Task: estimate the LDA result for lanthanum bismuth selenide (LaBi3Se4) [Pm-3m].
Answer: volume per atom 27.8 Å^3/atom

Task: estimate the rVV10 result for AuH4CoO4 [P-1].
Answer: volume per atom 10.0 Å^3/atom

Task: estimate the PBE+D3(BJ) result for Ba2AgSb [Fm-3m].
Answer: formation energy from the elements -0.80 eV/atom

Q: What does PBEsol give for MoMn [Cmmm]?
A: The density of states within about 0.2 eV of the Fermi energy is 1.022 states/eV per atom, the avg. Fermi velocity v_F is 4.177 10⁵ m/s, the spin polarization near E_F is 40.36 % and the largest atomic spin magnetic moment is 1.484 Bohr magnetons.

Q: What does LDA give for anti-CdI2-type Ti2O [P-3m1]?
A: The density of states within about 0.2 eV of the Fermi energy is 0.370 states/eV per atom and the avg. Fermi velocity v_F is 3.670 10⁵ m/s.

Task: estimate the PBE result for eta-MgZn2 (remark: doubtful).
Answer: density of states within about 0.4 eV of the Fermi energy 0.270 states/eV per atom

Q: What does PBEsol+D3(BJ) give for TeSe [C2] (remark: doubtful: it relaxed to a cell whose proportions differ from the given one's by over 8%)?
A: The volume per atom is 26.1 Å^3/atom.

Task: estimate the r2SCAN result for the (001) surface of stishovite (SiO2) [P42/mnm] (film thickness 16.2 Å).
Answer: EA 3.54 eV
In the lab, SiO2 (amorphous) shows an electron affinity of 0.9 eV (298 K).

Task: estimate the PBEsol result for a neutral As interstitial in GaAlNAs [P3m1] (36-atom cell).
Answer: max. displacement of host atoms 1.420 Å

Task: estimate the PBE result for an ordered InP0.5Sb0.5(11-20) slab [R3m] (film thickness 8.9 Å).
Answer: ionization potential 4.84 eV

Task: estimate the MACE-MPA-0+D3(BJ) (machine-learned potential) result for ordered In0.8Ga0.2As [R3m].
Answer: volume per atom 27.6 Å^3/atom

Task: estimate the PBEsol result for a beta-Hg(110) slab (film thickness 13.4 Å).
Answer: average nearest-neighbor distance 3.155 Å, slab thickness between the outermost nuclei 10.88 Å and shortest interatomic distance 3.155 Å

Q: What does PBE give for ordered W0.75Mo0.25Ge0.25Si1.75 [Amm2]?
A: The lattice parameter a is 3.241 Å, the unit cell dimension b is 6.488 Å and the lattice constant c is 15.83 Å.

Q: What does rev-vdW-DF2 give for the (11-20) surface of CoNiSi4 [R-3m] (3.8 Å film) (remark: doubtful: it includes the strain energy of another functional's geometry)?
A: The γ_surf is 1.69 J/m^2.

Q: What does LDA give for a two-dimensional structure of ordered Zr0.5Ti0.5Br [P3m1] (1L nanosheet)?
A: The density of states within about 0.2 eV of the Fermi energy is 0.603 states/eV per atom.

Task: estimate the LDA result for a Mg-for-Ga substitution (MgGa) in α-Ga2O3 [R-3c] (1 out of 16) (remark: doubtful: it includes the strain energy of another functional's geometry).
Answer: ΔE_sub 0.68 eV

Q: What does rev-vdW-DF2 give for the (010) surface of In3GaTe4 [P-1] (7.0 Å film) (remark: doubtful: it includes the strain energy of another functional's geometry)?
A: The γ_surf is 0.50 J/m^2.

Task: estimate the HSE06@PBE result for the (110) surface of LiZnN [F-43m] (8.6 Å film).
Answer: ionization potential 4.75 eV

Task: estimate the GFN1-xTB (tight binding) result for Al4As3P [Cm].
Answer: polycrystalline shear modulus in the Voigt-Reuss-Hill approximation 30.31 GPa, E_Hill 79.14 GPa, highest Γ-point phonon frequency of the simulation cell 393.1 cm^-1, formation energy referenced to the P63mc phases of AlAs and AlP -19.21 meV per atom, ν_VRH 0.305 and Vickers hardness predicted by an empirical model 4.577 GPa

Task: estimate the PBE result for the (11-20) surface of titanium tantalum carbide (TiTaC2) [R-3m] (film thickness 4.6 Å).
Answer: work function Φ 4.06 eV

Task: estimate the PET-MAD-S 1.6+D3(BJ) (machine-learned potential) result for Mg2Cd2S2TeSe [Pm].
Answer: transverse sound velocity v_t of the polycrystalline aggregate 1.955 km s⁻¹ and Debye temperature (elastic) 219.0 K

Q: What does LDA give for hexagonal Li3Sb?
A: The formation energy from the elements is -0.69 eV/atom.

Task: estimate the PBE result for ordered Ba0.5Sr0.5FCl [Imma].
Answer: volume per atom 22.4 Å^3/atom

Task: estimate the PBE result for a neutral S self-interstitial (S_i) in ordered MoS1.5Se0.5 [P3m1] (24-atom supercell, referenced to the pure elements) (remark: doubtful: it includes the strain energy of another functional's geometry).
Answer: formation energy 3.38 eV